Simulation summary

r2SCAN+rVV10 run on film of orthorhombic Cu3Al(001) on trigonal SrZn2P2(10-11) (remark: this method failed a lab check: work of separation) finished: work per unit area to separate the interface into two free surfaces = 1.19 J/m²
r2SCAN+rVV10 run on film of cubic ZrB12(110) on orthorhombic Ca2Al2O5(010) (remark: this method failed a lab check: work of separation) finished: work per unit area to separate the interface into two free surfaces = 2.44 J/m²
r2SCAN+rVV10 with HSE06 band edges run on R3m InSe(0001) on Pmmn CrSBr(001) finished: valence band offset E_v(InSe) − E_v(CrSBr) = 1.16 eV, conduction band offset E_c(InSe) − E_c(CrSBr) = 0.55 eV
r2SCAN+rVV10 run on film of hexagonal Pt2B(10-10) on cubic Rb2SnCl6(111) (remark: this method failed a lab check: work of separation) finished: work per unit area to separate the interface into two free surfaces = 0.37 J/m²
r2SCAN meta-GGA run on TiSi/Si(110), with interfacial Hf finished: interfacial energy = 1.00 J/m²
r2SCAN+rVV10 run on film of trigonal SnS2(0001) on rhombohedral Al4C3(0001) finished: work per unit area to separate the interface into two free surfaces = 0.47 J/m², shortest distance across the interface = 2.59 angstrom, interfacial dipole = 1.56 eV
r2SCAN+rVV10 run on RuAl(110)/corundum-structured Al2O3(11−20) finished: interlayer distance at the interface = 1.70 angstrom
r2SCAN+rVV10 run on P63/mmc Tm(0001) on Immm Rb2PtS2(011) (remark: this method failed a lab check: work of separation) finished: work per unit area to separate the interface into two free surfaces = 1.01 J/m²
HSE06+SOC run on InxAl1−xP (x = 0.875)/InxAl1−xAs (x = 0.3125) heterojunction on In0.375Ga0.625As(001) finished: conduction band offset E_c(In0.3125Al0.6875As) − E_c(In0.875Al0.125P) = 0.350 eV, valence band offset E_v(In0.875Al0.125P) − E_v(In0.3125Al0.6875As) = -0.172 eV, computed bandgap of In0.875Al0.125P = 1.673 eV, computed bandgap of In0.3125Al0.6875As = 1.851 eV
HSE06+SOC run on GaAs/InxGa1−xAs (x = 0.125) heterojunction on GaAs(001) finished: conduction band offset E_c(In0.125Ga0.875As) − E_c(GaAs) = -0.151 eV, valence band offset E_v(GaAs) − E_v(In0.125Ga0.875As) = -0.064 eV, computed bandgap of GaAs = 1.304 eV, computed bandgap of In0.125Ga0.875As = 1.089 eV
r2SCAN+rVV10 run on film of cubic AlAs(110) on tetragonal InGaP2(112) [zincblende (110)] finished: reversible work per unit area to separate the interface into two free surfaces = 1.94 J/m², minimum film–substrate interatomic distance = 2.36 angstrom, interfacial dipole = -0.02 eV
r2SCAN with hybrid band edges run on interface between amorphous HfxTi1−xO2 (x = 0.6) and Si (remark: a learned potential made the glass; this method failed its lab check) finished: electron tunneling barrier = 0.725 eV, hole tunneling barrier = 3.49 eV
r2SCAN+rVV10 with HSE06 band edges run on cubic YN(100) on top of orthorhombic P(010) finished: valence band offset E_v(YN) − E_v(P) = 0.13 eV, conduction band offset E_c(YN) − E_c(P) = 0.80 eV
HSE06+SOC run on HgxCd1−xS (x = 0.5625)/HgxCd1−xS (x = 0.1875) heterojunction on InP(001) finished: conduction band offset E_c(Hg0.1875Cd0.8125S) − E_c(Hg0.5625Cd0.4375S) = 0.427 eV, valence band offset E_v(Hg0.5625Cd0.4375S) − E_v(Hg0.1875Cd0.8125S) = 0.256 eV, computed bandgap of Hg0.5625Cd0.4375S = 1.044 eV, computed bandgap of Hg0.1875Cd0.8125S = 1.727 eV
r2SCAN+rVV10 run on P42/mnm Bi2MgO6(110) on R3m BaTiO3(11-20) finished: work per unit area to separate the interface into two free surfaces = 1.48 J/m², shortest distance across the interface = 2.10 angstrom, interfacial dipole = 1.51 eV
r2SCAN+rVV10 with HSE06 band edges run on cubic Mg2Si(111) on top of orthorhombic Sb2S3(100) finished: valence band offset E_v(Mg2Si) − E_v(Sb2S3) = 1.46 eV, conduction band offset E_c(Mg2Si) − E_c(Sb2S3) = 0.21 eV
r2SCAN+rVV10 with HSE06 band edges run on Im-3m Nb(100) on Pnma Sr3SiO(010) (remark: this method failed a lab check: a barrier's change between two metals on one substrate) finished: Φ_Bn = 0.58 eV, Φ_Bp = 0.11 eV
r2SCAN+rVV10 run on film of tetragonal HfSiO4(101) on trigonal MgO2H2(0001) finished: work per unit area to separate the interface into two free surfaces = 1.21 J/m², shortest distance across the interface = 1.54 angstrom, interfacial dipole = 2.63 eV
r2SCAN meta-GGA run on Ir/ZnS(110) finished: interfacial energy = 1.80 J/m²
r2SCAN+rVV10 run on film of hexagonal Hf(10-11) on orthorhombic LaOS(201) (remark: this method failed a lab check: work of separation) finished: work per unit area to separate the interface into two free surfaces = 3.63 J/m²
r2SCAN+rVV10 run on I4/mmm In(001) on R-3 BaSnF6(10-10) (remark: this method failed a lab check: work of separation) finished: work per unit area to separate the interface into two free surfaces = 0.25 J/m²
r2SCAN+rVV10 run on NiAl(110)/polar orthorhombic hafnia-structured HfO2(210) (remark: this method failed a lab check: a work of adhesion's change between two substrates) finished: reversible work per unit area to separate the interface into two free surfaces = 1.20 J/m², work of adhesion (capped at twice the metal surface energy) = 1.20 J/m², Young's contact angle = 114 degrees
r2SCAN+rVV10 run on film of tetragonal VNi3(001) on orthorhombic SiS2(010) finished: shortest distance across the interface = 2.12 angstrom, interfacial dipole = -0.34 eV
r2SCAN meta-GGA run on Mo in place of Ti at the interface of C49-TiSi2(010) on Si0.5Ge0.5(001), 0.81×10¹⁴ per cm² (remark: an idealized interface; this method failed its lab check) finished: E_seg (bulk C49-TiSi2 → interface) = -0.79 eV, ΔSBH for electrons (doped − undoped) = -0.03 eV